Simulation summary

MgCdZnSe3 (space group P1) by evGW@r2SCAN → computed band-gap energy 3.09 eV